Calculations on Ir2RuSi2 (11-20) [P-3m1, trigonal] (11.9 Å thin film) with r2SCAN+SOC yield an electronic density of states near the Fermi level (within about 0.2 eV) of 0.653 states/eV per atom.

With hybrid DFT (HSE06), we obtain for Ba4Ga3Ge [Pmm2, orthorhombic] an electronic density of states near the Fermi level (within about 0.4 eV) of 0.699 states/eV per atom.

With DFT (PBEsol), we obtain for GaRh3 [Pmmn, orthorhombic] a θD from the mean sound velocity of 361.3 K.

Calculations on NSr (110) [C2/m, monoclinic] (9.0 Å thin film) with optB88-vdW (remark: doubtful: it includes the strain energy of another functional's geometry) yield a specific surface energy of 1.1 J m-2.

Calculations on Mo4Ta3 [I4/mmm, tetragonal] with EAM (force field) (remark: without LO-TO splitting) yield a highest phonon wavenumber at q = 0 (without LO–TO splitting) of 225 1/cm.

With DFT (r2SCAN), we obtain for an Y substitutional on Nb (YNb) in A15 Nb3Sn [Pm-3n, cubic] (on 1 of 24 sublattice sites) a unit-cell parameter a of 5.336 Å, a doped-site bond distance d_avg, averaged over the 14 nearest neighbours of 3.176 Å and a lattice volume change on a per-atom basis of 1.796 %.

With hybrid DFT (HSE06), we obtain for beta-Si2U (11-20) (4.0 Å thin film) (remark: doubtful: the cells may be in different spin or electronic states, so their differences needn't come from the stated change) a magnetic moment per atom of 0.7 μB per atom.

Calculations on the (100) surface of ZrTiGeSi3 [C2] (6.5 Å film) with DFT (r2SCAN) yield a specific surface energy of 1.6 J m-2.